Calculated properties

When F on the O sublattice at the (100) twin boundary of monoclinic HfO2 (q = +1, boundary area per solute 1.10 nm²) is calculated with DFT-HSE06 (remark: not checked against measurements; no finite-size charge correction), the E_seg,min (from a substitutional site in bulk HfO2, negative if bound) is -0.02 eV.